Simulation summary

Compound & Space group & System & Method & Remark & Activation energy of diffusion, formation plus migration (in the basal plane, stoichiometric crystal at 300 °C) [eV] \\
\hline
hexagonal palladium silicide & No. 189 & Si–vacancy pair on the Pd sublattice & r2SCAN & this method missed its lab check on diffusion in compounds; its lowest form is 2 × Pd vacancy plus Si interstitial; a lower path may exist; may not be converged with the cell's size; the crystal distorts easily, so it may depend on the cell & 3.33 \\